Task: estimate the r²SCAN result for Ti4GaC2 (Cmcm, no. 63) (remark: −3.33 eV on another face).
Answer: adsorption energy of F by r2SCAN -2.649 eV

Q: What does r²SCAN give for Zr2F (P-3m1, no. 164)?
A: The density is 6.44 g/cm³, the cohesive energy is 5.37 eV/atom and the states at Fermi level is 0.517 per eV per atom.